Formula; Symmetry; Theory; Tl-site V_zz [×10²¹ V/m²]; η of the EFG at Tl; Nb-site V_zz [×10²¹ V/m²]; η of the EFG at Nb; Magnitude of e²qQ/h at the Nb site [MHz]; Highest nuclear quadrupole resonance frequency of niobium [MHz]
Tl2Nb6VCl18; R-3, no. 148; r2SCAN+U; 0.29; 0.00; -7.19; 0.03; 55.6; 9.27